Cu$_{4}$SnAs (space group P4mm)
functional: MACE-MPA-0 (machine-learned potential)
G$_{H}$: 22.96 GPa
E$_{Hill}$: 63.84 GPa
C11: 130.4 GPa
C12: 74.40 GPa
C13: 78.90 GPa
C33: 150.4 GPa

TaNbMo$_{2}$Ni$_{12}$ (space group Pmm2), -0.75% equibiaxial strain in (001)
functional: MACE-MPA-0 (machine-learned potential)
cell volume per atom: 12 Å³ per atom